First-principles data

## a free-standing (010) film of 6 cation layers cut from monoclinic (P21/c) HfO2, with 1 × (3 O replaced by 2 N) on each face per 26 Å² cell
r2SCAN+rVV10 results
remark: not checked against measurements
polar displacement of the cations relative to the anions in the film's middle (in-plane magnitude): 0.041 Å
polar displacement of the cations relative to the anions in the film's middle (out-of-plane magnitude): 0.000 Å

## slab model of the monoclinic ZrO2 (010) surface (P21/c, free-standing, 5 cation layers), unpassivated
r2SCAN+rVV10 results
remark: not checked against measurements; it may have no barrier to the lower form; only metastable
polar displacement of the cations relative to the anions in the film's middle (in-plane magnitude): 0.040 Å
polar displacement of the cations relative to the anions in the film's middle (out-of-plane magnitude): 0.020 Å

## free-standing rutile (P42/mnm) TiO2(100) slab with 6 cation layers, 2×2 supercell, 3 × (NH substituted for O) per 54 Å² cell on each surface
r2SCAN+rVV10 results
remark: not checked against measurements
polar displacement of the cations relative to the anions in the film's middle (in-plane magnitude): 0.032 Å
polar displacement of the cations relative to the anions in the film's middle (out-of-plane magnitude): 0.000 Å